Calculated properties

When NaTl2CrF6 (Fm-3m, No. 225) is calculated with DFT (r2SCAN), the total magnetic moment per atom is 0.30 μ_B/atom.